Computed values

GaIn4P3Sb2 [F222, #22], Bi substitutional on Sb, 1 out of 6 / HSE (remark: doubtful: it includes the strain energy of another functional's geometry) / substitution energy: 0.50 eV
ZnIrY [Cmcm, #63], Pd substitutional on Ir, 1 out of 12 / MACE-MPA-0 (machine-learned potential) / substitution energy: -0.43 eV
NbTa2TiC4 [P4mm, #99], Sc substitutional on Ta (site 1 of 2), 1 out of 8 / SevenNet-l3i5 (machine-learned potential) / substitution energy: -0.29 eV
CuSbSnS4 [Imma, #74], Ti substitutional on Sn, 1 out of 4 / r2SCAN-L (remark: doubtful: it includes the strain energy of another functional's geometry) / substitution energy: -3.12 eV
AlIn7P2Sb6 [Pm, #6], Ti substitutional on In (site 3 of 7), 1 out of 14 / HSE (remark: doubtful: it includes the strain energy of another functional's geometry) / substitution energy: 0.16 eV
NbLiO2 [P63/mmc, #194], Re substitutional on Li, 1 out of 8 / LDA / substitution energy: 9.13 eV
Rh5Sc2B2Ge [P4/mbm, #127], Ta substitutional on Sc, 1 out of 8 / optPBE-vdW (remark: doubtful: it includes the strain energy of another functional's geometry) / substitution energy: 1.92 eV
GaS [R-3m, #166], Bi substitutional on S, 1 out of 26 / PET-MAD-S 1.6 (machine-learned potential) (remark: doubtful: it includes the strain energy of another functional's geometry) / substitution energy: 2.71 eV
LiBC4N4 [P-43m, #215], Si substitutional on B, 1 out of 4 / GGA-PBEsol / substitution energy: 3.21 eV
HgZn6S5Se2 [Cm], As substituting for S (site 1 of 5), 1 in 15 / GGA-PBEsol (remark: doubtful: it relaxed to a cell whose proportions differ from the given one's by over 8%) / substitution energy: 2.29 eV
ZnRhTi [P-3m1, #164], Nb substitutional on Ti, 1 out of 12 / LDA (remark: doubtful: it includes the strain energy of another functional's geometry) / substitution energy: 1.05 eV
fluorite-type Al2Pt [Fm-3m, #225], Mn substitutional on Al, 1 out of 16 / LDA (remark: doubtful: it includes the strain energy of another functional's geometry) / substitution energy: 2.12 eV